compound  case  functional  remark  result
gas-phase addition Mo((CH3)3CN)2Cl2 + H2 → MoH((CH3)3CNH)((CH3)3CN)Cl2  -  PBE0-D3(BJ)//ωB97X-D3(BJ)  not checked against measurements  molar reaction enthalpy Δ_rH at T = 298 K 9.3 kJ/mol
amorphous InGaZnO4  O atom (neighbours Ga at 1.82 Å (which has 4 O), Ga at 1.86 Å (4 O), In at 2.23 Å (6 O); 2.54 Å from the defect) at an O vacancy with one H 2.3 Å away (charge +1; as H on metal; the missing O was bonded to 1 In, 1 Ga and 2 Zn; the metals nearest to the vacant site are Ga at 2.0 Å, Zn at 2.2 Å, Zn at 2.4 Å, In at 3.0 Å and Ga at 3.1 Å)  HSE06 on r2SCAN geometries  such values missed their lab check; a learned potential made the glass  ¹⁷O quadrupole coupling constant (C_Q) 5.40 MHz; electric field gradient asymmetry parameter 0.54
lone Fe ad-atom on Hf(0001)  -  PBEsol  the adatom is metastable, as it's lower once it enters or rearranges the surface; functionals disagree on its spin  shortest interatomic distance to Hf at the equilibrium adsorption site (lowest in energy) 2.39 Å; z_ad − z_top(clean) at the lowest-energy site 1.61 Å; adatom spin moment magnitude (Hirshfeld) at the preferred adsorption site 0.00 μB
WOF4(g) + CH3C(O)OH(g) → WO(CH3C(O)O)F3(g) + HF(g)  -  r2SCAN-D4//ωB97X-D3(BJ)  the same calculation in ωB97M-V missed its lab check on transition metals' reaction enthalpies  molar reaction enthalpy Δ_rH at T = 298 K 6.9 kJ/mol